Relaxed structures from a DFT study of CO adsorbed on Ru/Si-terminated CsCl-type RuSi(110) precovered with 6.2 CO per nm²

They can include metastable forms and reference structures, such as a clean host or a free molecule. Learned potentials proposed many of the starting structures, and made any amorphous part.

A slab (C7O7Ru32Si32), relaxed in rev-vdW-DF2 with the first 32 atoms held:
78
Lattice="10.1525 0 0 -3.3842 9.5719 0 0 0 22.5" pbc="T T F"
Ru 0.846 1.196 6
Si 3.384 1.196 6
Ru 5.922 1.196 6
Si 8.46 1.196 6
Si 0 3.59 6
Ru 2.538 3.59 6
Si 5.076 3.59 6
Ru 7.614 3.59 6
Ru -0.846 5.982 6
Si 1.692 5.982 6
Ru 4.23 5.982 6
Si 6.768 5.982 6
Si -1.692 8.375 6
Ru 0.846 8.375 6
Si 3.384 8.375 6
Ru 5.922 8.375 6
Si 0 0 8.072
Ru 2.538 0 8.072
Si 5.076 0 8.072
Ru 7.614 0 8.072
Ru -0.846 2.393 8.072
Si 1.692 2.393 8.072
Ru 4.23 2.393 8.072
Si 6.768 2.393 8.072
Si -1.692 4.786 8.072
Ru 0.846 4.786 8.072
Si 3.384 4.786 8.072
Ru 5.922 4.786 8.072
Ru -2.538 7.179 8.072
Si 0 7.179 8.072
Ru 2.538 7.179 8.072
Si 5.076 7.179 8.072
Si 3.402 1.213 10.137
Ru 5.969 1.163 10.119
Ru 2.454 3.649 10.136
Si 5.066 3.567 10.137
Ru 0.875 1.186 10.166
Si 8.469 1.194 10.157
Si -0.011 3.595 10.158
Ru 7.625 3.577 10.176
Ru -0.879 6.006 10.168
Si 1.683 5.991 10.158
Ru 4.25 5.959 10.166
Si 6.763 5.978 10.155
Si -1.69 8.382 10.155
Ru 0.861 8.37 10.176
Si 3.389 8.368 10.157
Ru 5.916 8.38 10.177
Ru 4.183 2.426 12.058
Si 0.043 0.016 12.2
Si 5.095 0.073 12.214
Si 1.721 2.401 12.22
Si 6.705 2.351 12.215
Si 3.386 4.756 12.221
Si 8.449 4.806 12.203
Si 5.076 7.133 12.2
Si -0.023 7.183 12.203
Ru 7.567 0.033 12.31
Ru -0.772 2.344 12.305
Ru 5.981 4.72 12.333
Ru 0.756 4.85 12.317
Ru 2.609 7.125 12.305
Ru 7.55 7.225 12.334
Ru -0.764 9.539 12.333
C 2.591 0.215 14.214
C 9.091 2.529 14.178
C 0.992 4.683 14.201
C 5.738 4.663 14.214
C -2.476 7.135 14.227
C 2.337 7.338 14.177
C 4.481 9.394 14.183
O 8.896 2.651 15.309
O 1.143 4.577 15.339
O 2.157 7.481 15.308
O 4.684 9.251 15.31
O 2.596 0.378 15.356
O 5.586 4.605 15.356
O -2.398 7.079 15.377

A slab (C6O6Ru32Si32), relaxed in rev-vdW-DF2 with the first 32 atoms held:
76
Lattice="10.1525 0 0 -3.3842 9.5719 0 0 0 22.5" pbc="T T F"
Ru 0.846 1.196 6
Si 3.384 1.196 6
Ru 5.922 1.196 6
Si 8.46 1.196 6
Si 0 3.59 6
Ru 2.538 3.59 6
Si 5.076 3.59 6
Ru 7.614 3.59 6
Ru -0.846 5.982 6
Si 1.692 5.982 6
Ru 4.23 5.982 6
Si 6.768 5.982 6
Si -1.692 8.375 6
Ru 0.846 8.375 6
Si 3.384 8.375 6
Ru 5.922 8.375 6
Si 0 0 8.072
Ru 2.538 0 8.072
Si 5.076 0 8.072
Ru 7.614 0 8.072
Ru -0.846 2.393 8.072
Si 1.692 2.393 8.072
Ru 4.23 2.393 8.072
Si 6.768 2.393 8.072
Si -1.692 4.786 8.072
Ru 0.846 4.786 8.072
Si 3.384 4.786 8.072
Ru 5.922 4.786 8.072
Ru -2.538 7.179 8.072
Si 0 7.179 8.072
Ru 2.538 7.179 8.072
Si 5.076 7.179 8.072
Ru 5.97 1.163 10.118
Ru 7.689 3.539 10.134
Ru 2.464 3.64 10.135
Si 5.076 3.589 10.133
Ru 4.182 6.016 10.118
Ru 0.876 1.179 10.167
Si 3.409 1.227 10.159
Si 8.467 1.191 10.167
Si 0 3.59 10.157
Ru -0.876 6 10.167
Si 1.686 5.988 10.166
Si 6.743 5.952 10.159
Si -1.692 8.375 10.163
Ru 0.841 8.379 10.174
Si 3.384 8.375 10.159
Ru 5.928 8.372 10.175
Ru 4.222 2.449 12.074
Ru 5.931 4.73 12.074
Si 0.038 0.001 12.198
Si 5.09 0.085 12.197
Si 1.736 2.404 12.2
Si 8.417 4.774 12.199
Si 5.062 7.094 12.197
Si -0.038 7.178 12.197
Ru 7.576 0.025 12.303
Ru -0.782 2.346 12.315
Si 6.718 2.393 12.315
Ru 0.782 4.834 12.315
Si 3.434 4.785 12.314
Ru 2.577 7.154 12.303
Ru 7.551 7.194 12.348
Ru -0.783 9.557 12.348
C 2.593 0.151 14.236
C 9.216 2.437 14.212
C 0.935 4.742 14.212
C 7.563 7.025 14.236
C 2.298 7.376 14.178
C 4.472 9.374 14.177
O 2.11 7.529 15.306
O 4.66 9.219 15.305
O 2.595 0.256 15.386
O 9.107 2.496 15.358
O 1.042 4.682 15.359
O 7.565 6.918 15.385
